DFT results

Crystal & Case & Theory & Remark & Result \\
\hline
H-terminated 4H-SiC(0001) (one H per surface Si atom) & etch step (*C)3Si• + ClF3(g) → (*C)3SiF + ClF2(g) (the dangling bond taking F from ClF3), 0.98 nm² cell & HSE06-D3(BJ)//r2SCAN+rVV10 & not checked against measurements; a structure isn't fully relaxed; on the hexagonally stacked one of this polytype's two terraces & reaction energy (from the separated reactants to the separated products) -4.53 eV \\
dissociation of Ru(cyclo[CH2CHCHCHCHCH])(C6H6)* into Ru(C6H6)* and cyclo[CH2CHCHCHCHCH]* on Al/Ru-terminated RuAl(110) & - & rev-vdW-DF2 & this method puts whole depositions too far uphill; an adsorbate's ring lies on the surface, and has nearly left its metal & reaction energy (each species adsorbed separately) -0.96 eV \\